Calculated properties

The etch step NF3(g) → F (on 1 Mg) + NF2 (on 3 Mg and 1 O), with the surface's O-Mg and Mg-O parted (NF3 breaking its N-F bond) on (100) face of MgO with no preadsorbed species (simulation cell of 1.41 nm²) was studied in r2SCAN+rVV10, where its fluorine–nitrogen separation in the transition state for the bond that breaks equals 1.87 angstrom and its ν_imag(TS) (lower bound) equals 226 1/cm.